First-principles data

Calculations on LaZn5 (Cmmm) with r2SCAN yield a spectral width of the indefinite-permittivity range of 0.00 eV and an avg. Im ε_inter for λ from 800 to 2500 nm of 60.

Calculations on HfZrRh2 (Cmcm) with r2SCAN yield a spectral width of the indefinite-permittivity range of 0.00 eV and an avg. Im ε_inter for λ from 800 to 2500 nm of 35.